First-principles data

[TASK on r²SCAN geometries] cubic SrTiO3 (Pm-3m) doped with Ce on 6.25% of the Sr sites (1.0×10²¹ cm⁻³), periodically doped with neutral impurities, r2SCAN cell parameters from before doping, excluding SOC (remark: not checked against measurements; forms that distort the whole host were lower): mean energy of the lowest majority-spin Ce f level in the conduction band (above the valence band edge) = 3.25 eV, bottom of the lowest majority-spin Ce f level in the conduction band (above the valence band edge) = 3.24 eV, top of the lowest majority-spin Ce f level in the conduction band (above the valence band edge) = 3.25 eV, filling of the lowest majority-spin Ce f level in the conduction band = 0.0 %, share on Ce of the lowest majority-spin Ce f level in the conduction band = 97 %